Calculated properties

Y2ScAlC in #123 by r2SCAN → elastic constant (C11) 200 GPa, elastic constant (C12) 25.6 GPa, elastic constant (C13) 42.3 GPa, elastic constant (C33) 188 GPa, elastic constant (C44) 75.8 GPa, elastic constant (C66) 62.1 GPa
TaFeIrPt in #47 by r2SCAN → elastic constant (C44) 160 GPa, elastic constant (C55) 217 GPa, elastic constant (C66) 160 GPa
C16H14FeN6S4 in #2 by r2SCAN+rVV10 → elastic constant (C11) 35.1 GPa, elastic constant (C12) 13.7 GPa, elastic constant (C13) 15.8 GPa, elastic constant (C22) 33.7 GPa, elastic constant (C23) 14.7 GPa, elastic constant (C33) 22.0 GPa
InTi5Se2S6 in C2/m by r2SCAN → elastic constant (C11) 117 GPa, elastic constant (C12) 22.1 GPa, elastic constant (C13) 42.1 GPa, elastic constant (C22) 137 GPa, elastic constant (C23) 41.2 GPa, elastic constant (C33) 110 GPa
Zr3InN in #167 by r2SCAN (remark: elastically unstable) → elastic constant (C11) 136 GPa, elastic constant (C12) 182 GPa, elastic constant (C13) 117 GPa, elastic constant (C33) 216 GPa, elastic constant (C44) 31.4 GPa, elastic constant (C14) 17.2 GPa
SrNb5Se8 in #12 by r2SCAN → elastic constant (C46) 11.9 GPa
CuAu4Si in P-1 by r2SCAN → elastic constant (C44) 34.8 GPa, elastic constant (C55) 25.6 GPa, elastic constant (C66) 27.7 GPa, elastic constant (C14) -4.8 GPa, elastic constant (C15) 6.6 GPa, elastic constant (C16) -3.8 GPa
Zn4Ga5Al in #2 by r2SCAN → elastic constant (C24) -15.4 GPa, elastic constant (C25) -0.5 GPa, elastic constant (C26) -13.6 GPa, elastic constant (C34) -14.1 GPa, elastic constant (C35) 15.9 GPa, elastic constant (C36) -5.3 GPa
La2NbPt3Si4 in #115 by r2SCAN → elastic constant (C11) 234 GPa, elastic constant (C12) 97.7 GPa, elastic constant (C13) 106 GPa, elastic constant (C33) 216 GPa, elastic constant (C44) 66.5 GPa, elastic constant (C66) 47.7 GPa
Sr13Ca2 in P-1 by r2SCAN → elastic constant (C45) 3.4 GPa, elastic constant (C46) -0.4 GPa, elastic constant (C56) -0.4 GPa
C6H6CeNO8S in P-1 by r2SCAN+rVV10 → elastic constant (C24) 0.5 GPa, elastic constant (C25) 3.3 GPa, elastic constant (C26) -3.6 GPa, elastic constant (C34) -1.9 GPa, elastic constant (C35) 21.7 GPa, elastic constant (C36) -1.1 GPa
AgTeO3 in P21/m by r2SCAN → elastic constant (C44) 24.2 GPa, elastic constant (C55) 28.7 GPa, elastic constant (C66) 47.1 GPa, elastic constant (C15) -4.5 GPa, elastic constant (C25) -5.8 GPa, elastic constant (C35) -9.5 GPa
SrLaY2Se4 in P2/m by r2SCAN+rVV10 → elastic constant (C44) 63.2 GPa, elastic constant (C55) 63.0 GPa, elastic constant (C66) 43.9 GPa, elastic constant (C15) -26.8 GPa, elastic constant (C25) 27.7 GPa, elastic constant (C35) -0.5 GPa
Bi2Hg3S2Cl8 in #12 by r2SCAN+rVV10 → elastic constant (C44) 11.9 GPa, elastic constant (C55) 14.2 GPa, elastic constant (C66) 10.3 GPa, elastic constant (C15) 2.9 GPa, elastic constant (C25) 2.0 GPa, elastic constant (C35) -3.7 GPa
ZrTiNb2 in #99 by r2SCAN → elastic constant (C11) 188 GPa, elastic constant (C12) 84.4 GPa, elastic constant (C13) 94.4 GPa, elastic constant (C33) 160 GPa, elastic constant (C44) 18.7 GPa, elastic constant (C66) 33.6 GPa
Ho2Mn12P7 in P-6 by r2SCAN → elastic constant (C11) 195 GPa, elastic constant (C12) 34.3 GPa, elastic constant (C13) 43.6 GPa, elastic constant (C33) 167 GPa, elastic constant (C44) 85.0 GPa
Ba2SrCaO4 in #10 by r2SCAN → elastic constant (C11) 144 GPa, elastic constant (C12) 55.1 GPa, elastic constant (C13) 55.2 GPa, elastic constant (C22) 141 GPa, elastic constant (C23) 56.3 GPa, elastic constant (C33) 157 GPa
HfRuIrAl in #216 by r2SCAN → elastic constant (C11) 413 GPa, elastic constant (C12) 139 GPa, elastic constant (C44) 127 GPa
Ag2MgSnSe4 in #82 by r2SCAN+rVV10 → elastic constant (C16) -0.2 GPa
Au8In2Ge in #71 by r2SCAN → elastic constant (C44) 22.0 GPa, elastic constant (C55) 28.8 GPa, elastic constant (C66) 13.9 GPa
BaSr5Au4 in C2/m by r2SCAN → elastic constant (C44) 8.5 GPa, elastic constant (C55) 12.4 GPa, elastic constant (C66) 20.0 GPa, elastic constant (C15) 4.2 GPa, elastic constant (C25) 5.4 GPa, elastic constant (C35) -9.0 GPa
double perovskite Ba2CaTeO6 by r2SCAN → elastic constant (C11) 230 GPa, elastic constant (C12) 61.7 GPa, elastic constant (C44) 64.6 GPa
C2H2KN5O2 in #14 by r2SCAN+rVV10 → elastic constant (C46) -0.5 GPa
HfSnO4 in #88 by r2SCAN (remark: elastically unstable) → elastic constant (C11) 412 GPa, elastic constant (C12) 148 GPa, elastic constant (C13) 104 GPa, elastic constant (C33) 306 GPa, elastic constant (C44) 27.8 GPa, elastic constant (C66) -82.0 GPa
SmFeC2 in #38 by r2SCAN → elastic constant (C11) 218 GPa, elastic constant (C12) 54.1 GPa, elastic constant (C13) 78.3 GPa, elastic constant (C22) 356 GPa, elastic constant (C23) 120 GPa, elastic constant (C33) 291 GPa
La2CuRhO6 in #148 by r2SCAN → elastic constant (C11) 273 GPa, elastic constant (C12) 153 GPa, elastic constant (C13) 123 GPa, elastic constant (C33) 248 GPa, elastic constant (C44) 59.1 GPa, elastic constant (C14) 3.8 GPa
HfZrCoSi2 in C2/m by r2SCAN → elastic constant (C44) 122 GPa, elastic constant (C55) 109 GPa, elastic constant (C66) 122 GPa, elastic constant (C15) -5.0 GPa, elastic constant (C25) 5.1 GPa, elastic constant (C35) 8.8 GPa
Pt2ZnAl2 in #164 by r2SCAN → elastic constant (C11) 236 GPa, elastic constant (C12) 122 GPa, elastic constant (C13) 116 GPa, elastic constant (C33) 264 GPa, elastic constant (C44) 72.3 GPa, elastic constant (C14) -18.3 GPa
Sc4Ru2RhGa in #166 by r2SCAN → elastic constant (C11) 201 GPa, elastic constant (C12) 109 GPa, elastic constant (C13) 95.1 GPa, elastic constant (C33) 213 GPa, elastic constant (C44) 50.4 GPa, elastic constant (C14) -12.9 GPa
FePt3Sb8 in P2/m by r2SCAN → elastic constant (C44) 44.6 GPa, elastic constant (C55) 81.1 GPa, elastic constant (C66) 70.0 GPa, elastic constant (C15) -1.0 GPa, elastic constant (C25) -4.3 GPa, elastic constant (C35) -0.8 GPa
CaNi2O4 in #13 by r2SCAN+U → elastic constant (C44) 40.1 GPa, elastic constant (C55) 29.5 GPa, elastic constant (C66) 86.3 GPa, elastic constant (C15) 3.3 GPa, elastic constant (C25) 2.6 GPa, elastic constant (C35) 6.1 GPa
Ni2FeSbO6 in #146 by r2SCAN+U → elastic constant (C15) 3.7 GPa